Simulation summary

Q: What does LDA on r²SCAN+rVV10 geometries give for substitutional Al on the Hf site with a paired O vacancy at the 180° domain boundary on the (100) plane in polar Pca2₁ Hf0.5Zr0.5O2 (opposite tetragonal pattern in the two domains, no polar-layer offset, cation species alternating plane by plane along [001], defect complex of charge +1 at fractional coordinates (0, 0, 0) and (-0.25, -0.25, 0.25) of the nonpolar parent phase, 3-fold oxygen site, one complex per 51 Å² of wall) (remark: not checked against measurements; the wall slides freely from some places; uncorrected for its images' field, which can attract the wall)?
A: The binding energy to the wall (positive if they attract) is 0.739 eV.

Task: estimate the HSE06 result for Mo on Hf's site in monoclinic HfO2 (space group P21/c) (charge -2, spin 1, about C1 symmetry, nucleus: O with 2 Hf at 1.98 to 2.07 Å and 1 Mo at 2.17 Å, 2.17 Å from the atom with the most spin) (remark: this charge is never the stable one).
Answer: net p spin on the atom (in its PAW sphere) 0.003 electrons

Task: estimate the rev-vdW-DF2 result for solid Al(C8H20N3)H2 (C8H20N3 has SMILES CN(C)CC[N-]CCN(C)C) (molecular crystal, space group Pbcn, 4 formula units per primitive cell).
Answer: mean Al-N bond length 2.071 Å, shortest intermolecular H-H contact 2.07 Å, shortest intermolecular C-H contact 2.83 Å and shortest intermolecular C-C contact 3.50 Å

Task: estimate the rev-vdW-DF2 result for *AlH(CH3)2F + *TaF4 → *Ta(CH3)F4 + *AlH(CH3)F on Al-terminated Al3Ta(110) (remark: this method missed its lab check).
Answer: activation barrier from the separately adsorbed reactants 1.35 eV

Q: What does PBEsol + Boltzmann transport with a constant mean free path give for Lu2Zn17 (space group R-3m) (structure optimized with r2SCAN) (remark: not checked against measurements)?
A: The transverse orbital magnetoresistance Δρ/ρ (averaged over three axes, with field times mean free path at 100 T nm) is 4.8 %, the transverse orbital magnetoresistance Δρ/ρ (averaged over three axes, with field times mean free path at 1000 T nm) is 98 %, the longitudinal orbital magnetoresistance Δρ/ρ (averaged over three axes, with field times mean free path at 100 T nm) is 2.6 % and the longitudinal orbital magnetoresistance Δρ/ρ (averaged over three axes, with field times mean free path at 1000 T nm) is 34 %.

Task: estimate the r²SCAN+rVV10 result for the reaction MoCl4* + H2 → MoHCl3* + HCl on amorphous TiO2 with 4.1 OH per square nanometre, following O-H* + MoCl5 → O-MoCl4* + HCl (simulation cell cross-section 1.46 nm²) (remark: one patch of a glass that a learned potential made).
Answer: length of the new Mo-H bond in the product 1.66 Å

Task: estimate the optB88-vdW//rev-vdW-DF2 result for CF3CHO_ads on rhodium (111) (remark: the same calculation in rev-vdW-DF2 missed its lab check).
Answer: adsorption energy (negative if bound) -1.29 eV and formation energy (against H2O(g), CH4(g), HF(g) and H2(g)) 3.39 eV

Q: What does PBEsol + dilute-defect thermodynamics with r²SCAN vibrations give for Si on Co's site paired with interstitial Co in CoSi (space group P213) (lowest such form found) (remark: not checked against measurements; the vibrations' electronic state is unsure)?
A: The log10 of the equilibrium concentration per lattice site at 400 °C (stoichiometric crystal) is -43.7, the log10 of the equilibrium concentration per lattice site at 400 °C (0.2 at.% excess Co) is -47.3 and the log10 of the equilibrium concentration per lattice site at 400 °C (0.2 at.% excess Si) is -36.5.

Q: What does r²SCAN+rVV10 give for the reaction [CH3O]* + Ru(EtCp)(dmpd) → dmpd* + [CH3O]Ru(EtCp) (Ru(EtCp)(dmpd) = (2,4-dimethylpentadienyl)(ethylcyclopentadienyl)ruthenium) at a full inhibitor layer of trimethoxy(propyl)silane (bound by Si(nPr)(OMe)3 → SiC5H13O2* + CH3O*; 1.7 per nm²) on clean TiN(100) surface (simulation cell cross-section 1.78 nm²) (remark: not checked against measurements; from a constrained structure, not a true saddle)?
A: The transition-state energy (relative to the separated reactants) is 4.43 eV.

Q: What does rev-vdW-DF2 give for adsorbed SiH3SiH2SiH2 on the silicon-terminated (111) surface of CoSi2 already bearing 6.3 CH2CHCH2 per square nanometer (cell cross-section 1.12 nm^2) (remark: the surface itself rearranges; the layer rearranges into a higher form than its reference, and a lower one may exist; an adsorbed state may be short-lived; the search may have missed a lower arrangement of the layer)?
A: The shortest bond from adsorbate Si to surface Si is 2.28 Å, the shortest bond from adsorbate Si to surface Co is 2.55 Å, the shortest bond from adsorbate H to surface Co is 1.61 Å, the longest Si-H bond length within the adsorbate is 1.66 Å and the longest Si-Si bond length within the adsorbate is 2.38 Å.

Q: What does rev-vdW-DF2 give for the reaction AlCl3* → AlCl2* + Cl* on Al/Ir-terminated IrAl(110) (remark: this method puts whole depositions too far uphill)?
A: The reaction energy (each species adsorbed separately) is -0.02 eV.

Task: estimate the PBE0-D3(BJ)//ωB97X-D3(BJ) result for electron-impact cracking of RuCl2(CO)4 gas to RuCl2(CO)3⁺ + CO + 2e⁻ (remark: not checked against measurements).
Answer: thermochemical threshold energy at 0 K 10.51 eV

Q: What does harmonic transition-state theory on rev-vdW-DF2 give for the surface reaction C2H5_ads → CH3CH_ads + H_ads on single-crystal Ru(0001) (remark: this method missed its lab check on barriers)?
A: The log10 of the forward rate constant in s⁻¹ (200 °C) is 11.6, the log10 of the forward rate constant in s⁻¹ (300 °C) is 11.9, the log10 of the forward rate constant in s⁻¹ (400 °C) is 12.1 and the log10 of the backward rate constant in s⁻¹ (300 °C, per site at unit coverages) is 6.7.

Task: estimate the r2SCAN result for an In atom (bonded to 5 O; to 6 O without the defect; 3.40 Å from the defect) at interstitial H (charge -1; as H on metal; nearest metals Ga at 1.8 Å, In at 2.0 Å, In at 2.7 Å, In at 3.1 Å and In at 3.4 Å) in amorphous In-Ga-O with In:Ga = 1:1 (remark: not checked against measurements; a learned potential made the glass; usually not the lowest form at this charge; includes a lasting rearrangement of the glass; without the cell's charged background, about 0.2 eV higher per unit of positive charge; with the core hole its sign may differ).
Answer: initial-state In 1s binding-energy shift (relative to its element's mean in the defect-free film) 0.08 eV and initial-state In 1s binding-energy shift (relative to the same atom without the defect) -0.05 eV

Task: estimate the ωB97M-V//r²SCAN+rVV10 result for the reaction Zn(SCH3)2* + 2 H* (on O) → Zn vacancy holding 2 H + Zn(SCH3)2(g) at a top Zn atom (originally bonded to 3 O) on bare wurtzite ZnO(10-10) (1.34 nm² cell) (remark: not checked against measurements; a state may be metastable).
Answer: desorption energy of the etch product 3.63 eV

Task: estimate the HSE06 result for a substitutional palladium impurity at the tungsten site in 2H-tungsten diselenide (remark: less sure for a partly filled d or f shell; a charge may not be stable).
Answer: transition level above valence band (-1/-2) 1.44 eV and transition level below conduction band (-1/-2) 0.08 eV

Task: estimate the r²SCAN+rVV10 result for H-adsorbed Si(100) (θ = 10.2 H/nm², clean starting surface: p(2×2), buckled dimers) (1.18 nm^2 surface supercell) (remark: a rebuilt layer, which a real surface needn't reach; from a provisional projection).
Answer: mean ICOHP of the intact back bonds to Si before the modification (surface Si bonded to 1 H of the added atoms) -5.59 eV and mean ICOHP of the intact back bonds to Si after the modification (surface Si bonded to 1 H of the added atoms) -5.37 eV

Task: estimate the r2SCAN result for w-GaN:Gd with Gd at 16.7% of cation sites ((0001) layer biaxially strained by +2%, one Ga40Gd8N48 quasirandom cell, no configurational averaging) (remark: not checked against measurements).
Answer: lattice constant a 3.364 Å and lattice constant c 5.200 Å

Task: estimate the optB88-vdW//r²SCAN+rVV10 result for the reaction [C6H5N]H* + MoO2Cl2 → [C6H5N]MoO2Cl* + HCl at a full inhibitor layer of aniline (bound by aniline → C6H6N* + H*; 1.4 per nm²), less one molecule per cell, on dried amorphous SiO2, with strained, exposed Si and 1.4 free OH per nm² (1.45 nm² cell) (remark: not checked against measurements; one patch of a glass that a learned potential made; the slab has a lower form).
Answer: transition-state energy (relative to the separated reactants) 0.52 eV, activation barrier (from the adsorbed state) 1.43 eV, reaction energy (from the separated reactants to the adsorbed products) -0.10 eV and reaction energy (from the separated reactants to the separated products) 0.37 eV

Q: What does ωB97M-V//ωB97X-D3(BJ) give for the reaction CCl2Br2⁺(g, rearranged) → CCl2Br(g) + Br⁺(g) (remark: not checked against measurements; the ion is at best metastable)?
A: The dissociation energy at 0 K is 3.74 eV.

Task: estimate the HSE06 result for interstitial H near the monoclinic ZrO2(001)/amorphous SiO2 interface (6.3 Å from interface 1 in a-SiO2, bonded to 1 O for q = +1 and to 1 Si for q = -1) (remark: one site in one model; shallow levels aren't counted; its depth differs with its charge).
Answer: stable charge with the Fermi level at the VBM of monoclinic ZrO2 1 e and stable charge with the Fermi level at the CBM of monoclinic ZrO2 -1 e

Task: estimate the PBEsol result for As on Si's site in beta-Si3N4 (space group P63/m) (charge +1).
Answer: on-site force constant of As (softest direction) 34.6 eV/Å², on-site force constant of As (intermediate direction) 38.8 eV/Å² and on-site force constant of As (stiffest direction) 41.7 eV/Å²

Task: estimate the CCSD(T)//ωB97X-D3(BJ) result for the gas-phase DEA reaction SiHF2Br + e⁻ → SiF2Br + H⁻ (remark: not checked against measurements).
Answer: thermochemical threshold energy at 0 K 3.38 eV

Task: estimate the HSE06 on r²SCAN geometries result for an O atom (bonded to 2 In, 1 Ga and 1 Zn; 2.38 Å from the defect) at an O vacancy holding one H (charge +1; as H on metal; the missing O was bonded to 1 In, 1 Ga and 1 Zn; nearest metals Ga at 1.6 Å, Zn at 2.0 Å, In at 2.4 Å, Zn at 3.5 Å and Zn at 3.7 Å) in a-InGaZnO (In:Ga:Zn = 2:1:2) (remark: such values missed their lab check; a learned potential made the glass).
Answer: quadrupole coupling C_Q of ¹⁷O 2.64 MHz